DFT results

compound, symmetry, case, functional, "ML-potential energy change for the most favourable interchange of two atoms (ML-relaxed cells, not DFT-relaxed) [eV]", "E(lowest other ordering) − E(crystal) from an ML potential (ML-relaxed cells without DFT relaxation, smallest cells only unless clearly negative in another) [meV/atom]"
Hf4CN3, #166, pair: C N, a learned potential, -0.36, -17
YPt4Ge12, Im-3, pair: Ge Pt, a learned potential, 1.68, 97
BaIn2Al2, #139, pair: Al In, a learned potential, 0.02, 13
Nb3Co3Ni17P6, #160, pair: Co Ni, a learned potential, -0.06, -2
Cs2KBi, #194, pair: Cs K, a learned potential, 0.25, 34
HfTaNb4, #164, pair: Hf Nb, a learned potential, -0.03, -5
PtCuBe2, #225, pair: Cu Pt, a learned potential, 0.50, 14
AlSbO4, #109, pair: Al Sb, a learned potential, 0.75, -8